crystal  symmetry  method  mean Bader atomic volume of calcium [Å^3]  mean Bader atomic volume of chromium [Å^3]  mean Bader atomic volume of fluorine [Å^3]
CaCrF₅  C2/c  r2SCAN+U  11.6  7.5  15.8